First-principles data

We ran r²SCAN ΔSCF on r²SCAN+rVV10 geometries on a surface Ge atom (bonded to 3 Ge, and to In of the adsorbate; 0.3 Å below the adsorbate-free surface's top heavy atom; one of 2 alike) beside the adsorbed product of the step InMe2* → InMe* + Me* (earlier: InMe3 dissociates at its bond to Me) on bare Ge(100), with buckled dimers (p(2×2)) (coverage 0.78 per nm²) (remark: its lab check passed, but had no case like this; a 3p hole stands in for the 3d one; the product may have lower forms) and found that its Ge 3d5/2 BE (vs. E_vac of the adsorbate-free surface, one-point calibration to experiment) is 33.51 eV, its Ge 3d5/2 binding energy shift relative to the substrate peak is -0.29 eV, its initial-state Ge 3d5/2 chemical shift referenced to the substrate signal is -0.25 eV and its ΔBE_final(Ge 3d5/2) vs. substrate peak is -0.04 eV.
We ran PBEsol ΔSCF on r²SCAN+rVV10 geometries on a surface Ge atom (bonded to 2 Si and Ge, and to Ti of the adsorbate; 0.3 Å below the adsorbate-free surface's top heavy atom; one of 2 alike) beside reacted TiCl4 (split into Cl3Ti (on Ge and Si) and Cl (on Si)) on clean Si0.5Ge0.5(100)-p(2×2) with buckled dimers (coverage 0.82 × 10¹⁴ cm⁻²) (remark: its lab check passed, but had no case like this; one random arrangement of the alloy; a 3p hole stands in for the 3d one; other products may be lower) and found that its Ge 3d5/2 BE (vs. E_vac of the adsorbate-free surface, one-point calibration to experiment) is 33.72 eV and its Ge 3d5/2 binding energy shift relative to the substrate peak is -0.21 eV.